Simulation summary

1. LaPtAl4Ge2 [R-3m]: r2SCAN+rVV10 max. eigenvalue of the ωp tensor 3.88 eV, ħω_p,max − ħω_p,min 1.51 eV
2. Ca2Cu2Br [P63/mmc]: r2SCAN+rVV10 max. eigenvalue of the ωp tensor 4.95 eV, ħω_p,max − ħω_p,min 4.11 eV
3. Rb2Mo3As3 [P-6m2]: r2SCAN+rVV10 max. eigenvalue of the ωp tensor 2.56 eV
4. BaGaSi [P-6m2]: r2SCAN+rVV10 max. eigenvalue of the ωp tensor 4.01 eV, ħω_p,max − ħω_p,min 1.78 eV
5. La3Ir2C2Sb [Pmmm]: r2SCAN+rVV10 max. eigenvalue of the ωp tensor 7.00 eV, ħω_p,max − ħω_p,min 5.11 eV
6. LaI2 [I4/mmm]: r2SCAN+rVV10 max. eigenvalue of the ωp tensor 2.98 eV, intermediate-to-minimum plasma frequency ratio 4.6
7. RbPd4S2 [Cmmm]: r2SCAN+rVV10 max. eigenvalue of the ωp tensor 3.05 eV, ħω_p,max − ħω_p,min 2.15 eV
8. Y3RuI3 [P21/m]: r2SCAN+rVV10 max. eigenvalue of the ωp tensor 1.33 eV, intermediate-to-minimum plasma frequency ratio 1.2
9. HfTaTe6 [Pm]: r2SCAN+rVV10 max. eigenvalue of the ωp tensor 6.98 eV, in-plane averaged ωp 5.15 eV
10. LaTh3C8 [C2]: r2SCAN+rVV10 max. eigenvalue of the ωp tensor 5.50 eV, ħω_p,max − ħω_p,min 2.81 eV
11. ZrIrSn [P-62m]: r2SCAN+rVV10 max. eigenvalue of the ωp tensor 4.79 eV, ħω_p,max − ħω_p,min 3.96 eV
12. NiPtTe2 [R3m]: r2SCAN+rVV10 max. eigenvalue of the ωp tensor 6.17 eV, in-plane averaged ωp 6.17 eV